Ba3Sn2 (space group P43212, #96) | PBE+D3(BJ) | m_e*: 0.74 m0
GeS, free-standing 2D crystal, lattice parameters set to GeSe values | WC | m_e*: 0.31 m0
FeGa3 (space group P42/mnm) | DFT (r2SCAN) | m_e*: 0.95 m0
α-BaSnP2O8, +0.8% uniaxial deformation along [001] | DFT (PBEsol) | m_e*: 0.65 m0